First-principles data

At the LDA level, ScInN2 (C2/m) (-0.8% uniaxial strain along [001]) (remark: doubtful) shows a hole effective mass (harmonic mean over directions) of 0.578 m0.

At the optB88-vdW level, WMoSe4 (P-6m2) shows a formation energy from the elements of -0.60 eV atom⁻¹.

According to PBEsol, Mg4TeO7 (F-43m) (-2.4% biaxial strain in the (001) plane) has a V/N of 13.1 Å³/atom.

According to PBEsol, W3Ti (R-3m) (remark: doubtful) has a Drude plasma energy ħω_p averaged over directions of 6.765 eV and an intraband plasma frequency ωp (E ∥ c) of 7.296 eV.

According to MEAM (force field), CoFe₂Ni (P4/mmm) ((100)-plane biaxial strain: +0.5%) has a strain energy per atom of 0.129 meV/atom and a mean in-plane normal stress in the tension-positive convention of 0.365 GPa.

At the PBE level, ordered Mg₂Si₀.₅Ge₀.₅ (P4/mmm) (+1.5% [100] uniaxial strain) shows a wavenumber of the lowest-lying optical phonon at the Brillouin zone centre (negative if imaginary) of 129.7 1/cm.

At the PBE level, ordered Ga₀.₇₅Al₀.₂₅P (Amm2) ((001)-plane biaxial strain: -2%) shows a V/N of 20.4 Å³/atom.

According to r²SCAN, Cd₂OS (P4/mmm) ((110)-plane biaxial strain: +0.5%) has a strain energy per atom of 0.443 meV/atom and a mean in-plane normal stress in the tension-positive convention of 0.835 GPa.